{"formula": "α-SnO", "sg": "P4/nmm", "case": "K–vacancy complex (K_Sn–V_O)", "xc": "DFT-r2SCAN", "remark": "at or just beyond a band edge in HSE06", "E(+/-) - E_VBM [eV]": 0.42}